DFT results

## low-cristobalite SiO2(101) carrying 4.9 single silanol (≡Si–OH) sites per nm², etch step (*NH)2(*O)SiF + HCl(g) → (*NH)2SiClF + *OH (HCl breaking the Si-O back bond; NH in place of two of the site's O neighbours), simulation cell of 1.63 nm²
HSE06-D3(BJ)//r2SCAN+rVV10 results
theoretical gap of the thin slab with its surface states (before the step): 6.77 eV
highest occupied level of the slab (before the step, relative to vacuum): -8.09 eV
lowest unoccupied level of the slab (before the step, relative to vacuum): -1.32 eV
theoretical gap of the thin slab with its surface states (at the transition state): 6.54 eV
theoretical gap of the thin slab with its surface states (with the products adsorbed): 6.75 eV